Calculated properties

HSE06 ΔSCF on r²SCAN geometries gives sulfur on the oxygen site (S_{O}) in magnesia (charge 0, atom: Mg with 5 O at 1.97 to 2.15 Å and 1 S at 2.28 Å, 2.3 Å from the defect) (remark: such values missed their lab check, which had only other elements; the frozen core may make Mg's shifts 10 to 20% too large) a ΔEB(Mg 2p) relative to the perfect crystal of -0.13 eV.